DFT results

According to r2SCAN, a Re-on-Hf substitution (ReHf) in monoclinic HfO2 (net spin 1 μB at charge +2 and 2 μB at charge +1) (remark: such energies were too low in their lab check) has a vertical emission energy for recombination of a conduction band electron with the defect in charge state +2 of 2.38 eV and a vertical optical ionization energy, electron to the conduction band, initial charge state +1 of 4.14 eV. At the HSE06 level, a S-on-N substitution (SN) in beta-Si3N4 (on the N site with 3 Si neighbours at a mean 1.74 Å, net spin 1 μB at charge -2 and 0 μB at charge -3, in a metastable form at charge -3) (remark: it has rearranged away from the named sites; one charge is never the lowest (negative U); such energies were too low in their lab check) shows a vertical emission energy for recombination of a conduction band electron with the defect in charge state -2 of 0.23 eV, a vertical optical ionization energy, electron to the conduction band, initial charge state -3 of 2.31 eV, a vertical PL energy, valence band hole captured by the defect at q = -3 of 3.46 eV and an E_opt (vertical), hole photoionization to the valence band from charge -2 of 5.54 eV. At the DD-r²SCAN level, Ti on Si's site next to a vacancy of C in 4H-SiC (space group P63mc) (on the hexagonal site of C and the quasi-cubic site of Si, net spin 0 μB at charge +2 and 1 μB at charge +1) (remark: such values missed their lab check) shows a vertical emission energy for recombination of a conduction band electron with the defect in charge state +2 of 2.09 eV, a vertical optical ionization energy, electron to the conduction band, initial charge state +1 of 2.98 eV, a vertical PL energy, valence band hole captured by the defect at q = +1 of 0.52 eV and an E_opt (vertical), hole photoionization to the valence band from charge +2 of 1.41 eV. At the HISS level, an interstitial Pt atom (Pt_i) in α-quartz SiO2 (net spin 1 μB at charge -1 and 0 μB at charge -2, in a metastable form at charge -1) (remark: one charge is never the lowest (negative U); such values missed their lab check) shows a vertical emission energy for recombination of a conduction band electron with the defect in charge state -1 of 2.65 eV, a vertical optical ionization energy, electron to the conduction band, initial charge state -2 of 4.75 eV, a vertical PL energy, valence band hole captured by the defect at q = -2 of 4.22 eV and an E_opt (vertical), hole photoionization to the valence band from charge -1 of 6.32 eV. At the DD-r²SCAN level, the Zn–vacancy pair (ZnSi–VSi) in Si (net spin 1 μB at charge -1 and 2 μB at charge -2, in a metastable form at charge -2) (remark: it has rearranged away from the named sites; the spin is unsure; such values missed their lab check) shows a vertical emission energy for recombination of a conduction band electron with the defect in charge state -1 of 0.16 eV, a vertical optical ionization energy, electron to the conduction band, initial charge state -2 of 0.36 eV, a vertical PL energy, valence band hole captured by the defect at q = -2 of 0.79 eV and an E_opt (vertical), hole photoionization to the valence band from charge -1 of 0.99 eV.